Relaxed structures from a DFT study of a neutral S atom on Si's site in clean Si(001)-2×1, strained by +3.0% in its plane

They can include metastable forms and reference structures, such as a clean host or a free molecule. Learned potentials proposed many of the starting structures, and made any amorphous part.

A slab (H32SSi223), relaxed in r2SCAN+rVV10 with the first 64 atoms held:
256
Lattice="15.836 0 0 0 15.836 0 0 0 30" pbc="T T F"
H 1.154 1.98 6
H 2.805 1.98 6
H 5.113 1.98 6
H 6.764 1.98 6
H 9.072 1.98 6
H 10.723 1.98 6
H 13.031 1.98 6
H 14.682 1.98 6
H 1.154 5.939 6
H 2.805 5.939 6
H 5.113 5.939 6
H 6.764 5.939 6
H 9.072 5.939 6
H 10.723 5.939 6
H 13.031 5.939 6
H 14.682 5.939 6
H 1.154 9.898 6
H 2.805 9.898 6
H 5.113 9.898 6
H 6.764 9.898 6
H 9.072 9.898 6
H 10.723 9.898 6
H 13.031 9.898 6
H 14.682 9.898 6
H 1.154 13.857 6
H 2.805 13.857 6
H 5.113 13.857 6
H 6.764 13.857 6
H 9.072 13.857 6
H 10.723 13.857 6
H 13.031 13.857 6
H 14.682 13.857 6
Si 0 1.98 6.942
Si 3.959 1.98 6.942
Si 7.918 1.98 6.942
Si 11.877 1.98 6.942
Si 0 5.939 6.942
Si 3.959 5.939 6.942
Si 7.918 5.939 6.942
Si 11.877 5.939 6.942
Si 0 9.898 6.942
Si 3.959 9.898 6.942
Si 7.918 9.898 6.942
Si 11.877 9.898 6.942
Si 0 13.857 6.942
Si 3.959 13.857 6.942
Si 7.918 13.857 6.942
Si 11.877 13.857 6.942
Si 0 0 8.273
Si 3.959 0 8.273
Si 7.918 0 8.273
Si 11.877 0 8.273
Si 0 3.959 8.273
Si 3.959 3.959 8.273
Si 7.918 3.959 8.273
Si 11.877 3.959 8.273
Si 0 7.918 8.273
Si 3.959 7.918 8.273
Si 7.918 7.918 8.273
Si 11.877 7.918 8.273
Si 0 11.877 8.273
Si 3.959 11.877 8.273
Si 7.918 11.877 8.273
Si 11.877 11.877 8.273
Si 1.98 0 9.595
Si 5.939 0 9.603
Si 9.898 0 9.594
Si 13.857 0 9.603
Si 1.979 3.956 9.594
Si 5.945 3.957 9.608
Si 9.891 3.958 9.602
Si 13.857 3.956 9.603
Si 1.98 7.918 9.595
Si 5.941 7.918 9.601
Si 9.895 7.918 9.594
Si 13.857 7.918 9.604
Si 1.979 11.88 9.594
Si 5.944 11.88 9.607
Si 9.891 11.877 9.602
Si 13.857 11.879 9.603
Si 1.979 1.978 10.919
Si 5.937 1.978 10.937
Si 9.901 1.978 10.923
Si 13.859 1.978 10.934
Si 1.973 5.936 10.914
Si 5.922 5.948 10.938
Si 13.863 5.937 10.929
Si 9.91 5.95 10.929
Si 1.973 9.899 10.914
Si 5.922 9.889 10.937
Si 9.91 9.886 10.928
Si 13.862 9.899 10.93
Si 1.979 13.858 10.919
Si 5.937 13.858 10.937
Si 9.901 13.858 10.923
Si 13.859 13.858 10.934
Si 7.928 1.969 12.248
Si 7.921 5.836 12.218
Si 7.919 10.003 12.215
Si 7.928 13.868 12.248
Si 0.01 1.977 12.254
Si 3.949 1.976 12.253
Si 11.873 1.976 12.254
Si 0.009 5.935 12.254
Si 3.938 5.929 12.254
Si 11.881 5.93 12.256
Si 0.009 9.9 12.254
Si 3.938 9.907 12.253
Si 11.881 9.906 12.256
Si 0.01 13.858 12.254
Si 3.948 13.86 12.253
Si 11.872 13.86 12.254
Si 0.01 -0.001 13.584
Si 3.944 0 13.584
Si 7.928 0 13.588
Si 11.866 0 13.584
Si 7.934 3.927 13.604
Si 0.017 3.956 13.58
Si 3.947 3.952 13.584
Si 11.876 3.952 13.585
Si 0.013 7.917 13.575
Si 3.929 7.918 13.556
S 7.919 7.915 13.567
Si 11.886 7.918 13.56
Si 0.017 11.879 13.58
Si 3.947 11.884 13.583
Si 7.934 11.909 13.604
Si 11.875 11.883 13.584
Si 1.977 0 14.938
Si 5.934 -0.001 14.882
Si 9.898 0 14.937
Si 13.855 -0.001 14.884
Si 5.938 3.942 14.883
Si 9.91 3.942 14.938
Si 1.982 3.955 14.939
Si 13.867 3.955 14.885
Si 1.975 7.918 14.941
Si 5.865 7.917 14.914
Si 13.863 7.917 14.889
Si 1.982 11.88 14.939
Si 5.939 11.894 14.883
Si 9.91 11.892 14.938
Si 13.867 11.88 14.885
Si 9.995 7.916 14.99
Si 5.94 1.97 16.206
Si 13.86 1.977 16.202
Si 5.963 5.922 16.188
Si 13.862 5.936 16.195
Si 5.963 9.913 16.188
Si 13.861 9.899 16.195
Si 5.94 13.865 16.206
Si 13.86 13.858 16.201
Si 1.981 1.977 16.279
Si 9.901 1.97 16.284
Si 1.983 5.936 16.272
Si 9.886 5.918 16.275
Si 1.983 9.898 16.272
Si 9.885 9.915 16.273
Si 1.981 13.858 16.279
Si 9.9 13.864 16.284
Si 4.002 1.978 17.567
Si 7.879 1.976 17.569
Si 11.923 1.978 17.568
Si 15.798 1.977 17.567
Si 4.007 5.947 17.553
Si 7.88 5.941 17.575
Si 11.925 5.944 17.558
Si 15.799 5.941 17.565
Si 4.007 9.887 17.553
Si 7.88 9.895 17.574
Si 11.923 9.89 17.557
Si 15.798 9.895 17.565
Si 4.002 13.857 17.567
Si 7.879 13.86 17.568
Si 11.923 13.856 17.567
Si 15.797 13.858 17.567
Si 4.039 -0.001 18.894
Si 7.889 0 18.901
Si 11.956 -0.001 18.894
Si 15.808 -0.001 18.897
Si 4.001 3.961 18.888
Si 7.845 3.955 18.893
Si 11.907 3.96 18.89
Si 15.764 3.96 18.888
Si 4.045 7.917 18.888
Si 7.89 7.918 18.903
Si 11.954 7.917 18.889
Si 15.809 7.918 18.895
Si 4.001 11.873 18.887
Si 7.845 11.88 18.893
Si 11.906 11.874 18.89
Si 15.764 11.876 18.888
Si 2.014 -0.001 20.098
Si 9.932 0 20.101
Si 1.956 3.965 20.091
Si 9.87 3.961 20.099
Si 2.018 7.918 20.094
Si 9.933 7.917 20.102
Si 1.956 11.87 20.09
Si 9.87 11.874 20.099
Si 5.968 -0.001 20.344
Si 13.886 -0.001 20.341
Si 5.915 3.961 20.342
Si 13.833 3.963 20.336
Si 5.968 7.917 20.346
Si 13.886 7.917 20.339
Si 5.915 11.874 20.342
Si 13.832 11.871 20.335
Si 1.986 1.982 21.379
Si 9.901 1.98 21.385
Si 1.986 5.94 21.383
Si 9.901 5.938 21.388
Si 1.987 9.896 21.382
Si 9.901 9.897 21.388
Si 1.986 13.852 21.378
Si 9.9 13.855 21.386
Si 5.943 1.98 21.718
Si 13.859 1.981 21.713
Si 5.942 5.938 21.721
Si 13.859 5.939 21.717
Si 5.942 9.897 21.721
Si 13.859 9.896 21.716
Si 5.943 13.854 21.718
Si 13.859 13.852 21.713
Si 3.831 1.89 22.899
Si 11.751 1.888 22.901
Si 0.136 2.077 22.894
Si 8.054 2.074 22.902
Si 0.135 5.846 22.899
Si 8.053 5.847 22.906
Si 3.831 6.035 22.905
Si 11.751 6.03 22.905
Si 3.831 9.801 22.906
Si 11.751 9.803 22.905
Si 0.136 9.988 22.899
Si 8.053 9.99 22.906
Si 0.135 13.757 22.893
Si 8.053 13.759 22.903
Si 3.831 13.944 22.899
Si 11.75 13.946 22.9
Si 1.004 -0.001 23.59
Si 8.925 -0.001 23.599
Si 2.956 3.962 23.602
Si 10.876 3.959 23.605
Si 1.011 7.916 23.602
Si 8.927 7.918 23.607
Si 2.958 11.873 23.606
Si 10.875 11.875 23.603
Si 3.228 -0.001 24.239
Si 11.151 -0.001 24.245
Si 0.73 11.875 24.25
Si 0.73 3.959 24.252
Si 8.65 3.959 24.254
Si 3.236 7.917 24.263
Si 11.154 7.917 24.257
Si 8.65 11.875 24.257
